•Si≡Si3 defect near the Al2O3/Si(001) interface, 0.9 Å into the Si from interface 1, the upper (001) face of Si against Al2O3, total charge 0, reaction: Si-H + NH3 → Si-NH2 + H2 by r²SCAN (remark: one path at one site in one model; an end point may not be fully relaxed; not checked against measurements) -> energy of the final state relative to the neutral passivated site alone and NH3 in the gas 0.13 eV
H/Si(110) at a coverage of one H on every top-layer Si atom, etch step (*Si)(*SiH)2SiH + F2(g) → (*Si)(*SiH)2SiF + HF(g) (F2 replacing H), 1.25 nm² surface cell by r²SCAN+rVV10 -> change in the cell's outward dipole (after the step, with any gaseous product gone, from the surface before the step) -0.10 e Å
non-crystalline Ga-Zn oxide of metal composition Ga:Zn = 2:1, Ga atom (bonded to 4 O; 3.99 Å from the defect) at interstitial H (charge -1; as a hydroxyl; nearest metals Ga at 2.4 Å, Zn at 2.4 Å, Zn at 2.5 Å, Ga at 3.0 Å and Ga at 3.4 Å) by LAK on r²SCAN geometries (remark: such values missed their lab check; a learned potential made the glass; metals trap two of the electrons; includes a lasting rearrangement of the glass; the sign means little, as η is near 1) -> quadrupole coupling C_Q of ⁷¹Ga -8.4 MHz
Mo (Im-3m), decohesion at a (100) layer of rhodium atoms substituting for molybdenum, 1 Rh per 4 primitive in-plane unit cells (planar density 2.52 × 10¹⁴ cm⁻²), electrically neutral cell, fracture plane between layers initially 1.58 Å apart by PBEsol on rescaled r²SCAN geometries (remark: the same calculation in r2SCAN missed its lab check; may be of another magnetic state) -> change in the relaxed work of separation per Rh atom (its segregation energy from the crystal to the new surface, negative if it embrittles) -1.86 eV, relative change in the relaxed work of separation (from the pure crystal's) -10.7 %
non-crystalline In2O3, O atom (bonded to 3 In at 2.08 to 2.17 Å), undefected host, quenched structure no. 7 by r²SCAN with semicore states (remark: such values missed their lab check; a learned potential made the glass) -> quadrupole coupling C_Q of ¹⁷O 5.48 MHz
Zn2SnO4 (P4122) with 1.56% of the O atoms replaced by F (7.7×10²⁰ cm⁻³), dopants neutral and periodically repeated, neighbours 3 Zn and 1 Sn, cell held at the undoped r2SCAN lattice, Wyckoff site symmetry 1, SOC off by r²SCAN (remark: the same calculation in HSE06 missed its lab check; another form is close in energy, and other methods may prefer it) -> Fermi level above the valence band edge 2.915 eV, rise of the absorption edge 0.905 eV, optical effective mass of the electrons 0.402 m_e, unscreened plasma energy 1.63 eV
non-crystalline In-Zn oxide of metal composition In:Zn = 1:2, O atom (bonded to 1 In and 3 Zn; 2.81 Å from the defect) at an O vacancy holding two H (charge +2; as one H on metal and a hydroxyl; the missing O was bonded to 2 In and 1 Zn; nearest metals Zn at 1.9 Å, In at 2.0 Å, In at 2.0 Å, In at 3.2 Å and Zn at 3.9 Å) by r²SCAN (remark: not checked against measurements; a learned potential made the glass; without the cell's charged background, about 0.2 eV higher per unit of positive charge; with the core hole its sign may differ) -> initial-state O 1s binding-energy shift (relative to its element's mean in the defect-free film) 0.09 eV, initial-state O 1s binding-energy shift (relative to the same atom without the defect) 0.15 eV
gaseous Mo(NH2)3Cl by ωB97X-D3(BJ) -> dipole moment 3.65 D